K2SeO (space group P-6m2) by HSE06 => calculated energy band gap 1.67 eV
SnSiO4 (space group Cmmm) by HSE06 => calculated energy band gap 3.68 eV
Bi1 Ge1 Sb1 Te4 (space group No. 119) by vdW-DF-C09 => calculated energy band gap 0.00 eV; vs observed: Bi1 Ge1 Sb1 Te4 (trigonal, R-3m): band gap 0.2 eV
tetragonal Ruddlesden-Popper Sr3Hf2O7 by r2SCAN+SOC => calculated energy band gap 4.26 eV